Mn5Fe (Cmmm) by MEAM (force field) => cell volume per atom 12.4 A^3/atom
Na3Ba3PBi2 (P-62m) by HSE06 => cell volume per atom 34.4 A^3/atom
Nb5Pt (P-1) by PBEsol => cell volume per atom 17.1 A^3/atom
RhPt (P4/nmm) by PBEsol => cell volume per atom 14.3 A^3/atom
SrPt2InSb (P21/m) by PET-MAD-S 1.6 (machine-learned potential) => cell volume per atom 23.3 A^3/atom
RbLi2BiCl6 (R-3) by MACE-MPA-0 (machine-learned potential) => cell volume per atom 31.1 A^3/atom
VCoGe (Pnma) by PET-OMAD-S (machine-learned potential) => cell volume per atom 12.4 A^3/atom
Ba4SrAu5 (P4/mmm) by PBEsol => cell volume per atom 29.3 A^3/atom
Ca2RuIrO6 (C2/m) by optB88-vdW (remark: doubtful) => cell volume per atom 11.4 A^3/atom
MgZnMo2O8 (P2) by HSE06 => cell volume per atom 10.9 A^3/atom
BaSr2AlO (P4/mmm) by PBEsol+D3 => cell volume per atom 27.8 A^3/atom
Ru2Te3 (R-3) by BEEF-vdW => cell volume per atom 23.4 A^3/atom
NbAu4 (R-3m) by MACE-MPA-0 (machine-learned potential) => cell volume per atom 18.0 A^3/atom
MgHf4Zn (P4/mmm) by MACE-MPA-0 (machine-learned potential) => cell volume per atom 21.3 A^3/atom
FeNiGe4 (Cmmm) by PBEsol => cell volume per atom 16.6 A^3/atom
Ba4In4AsP3 (Pm) by r2SCAN => cell volume per atom 30.9 A^3/atom
CsRbTlSb (Imm2) by PBEsol => cell volume per atom 41.6 A^3/atom
InGaAl8N4P6 (Cm) by vdW-DF2 => cell volume per atom 17.9 A^3/atom
Lu2O2Se (P-3m1) by HSE06 => cell volume per atom 16.4 A^3/atom
K2Ba2Hg2BiSb (P-4m2) by r2SCAN => cell volume per atom 36.6 A^3/atom
PtCo2Ni2Al5 (Cm) by r2SCAN (remark: doubtful) => cell volume per atom 12.3 A^3/atom
MgSb2 (Cmce) by r2SCAN => cell volume per atom 28.7 A^3/atom
Sc3GaO (Pmmm) by SevenNet-l3i5 (machine-learned potential) => cell volume per atom 17.0 A^3/atom
Pd8Au (C2/m) by r2SCAN => cell volume per atom 15.3 A^3/atom
Mg2La4HgSn (Pmmm) by OFR2 (remark: doubtful: the cell isn't fully relaxed) => cell volume per atom 29.7 A^3/atom
Y6AgAuZn4 (I4/mmm) by r2SCAN => cell volume per atom 22.8 A^3/atom
Ag2ZrCl6 (R-3) by HSE06 => cell volume per atom 26.8 A^3/atom
Hf3RhCo2 (P4/mmm) by SevenNet-l3i5 (machine-learned potential) => cell volume per atom 16.4 A^3/atom
Y2Rh2In (Immm) by r2SCAN => cell volume per atom 21.3 A^3/atom
Hf2Se3 (R-3) by PBEsol => cell volume per atom 22.0 A^3/atom
Nb6SeS (Pm-3) by SevenNet-l3i5 (machine-learned potential) => cell volume per atom 16.8 A^3/atom
CrS2 (R3m) by HSE06+D3 => cell volume per atom 15.8 A^3/atom